DFT results

* monoclinic Ca3In8Mg3 [C2/m], Ca_i⁰, 28-atom host supercell, chemical potentials taken from the elemental phases: hybrid DFT (HSE06) (remark: doubtful: it includes the strain energy of another functional's geometry) E_form 1.86 eV
* Cu3Ge [I4/mmm], (100) surface, 11.0 Å film: DFT (PBEsol) γ_surf 1.41 J/m^2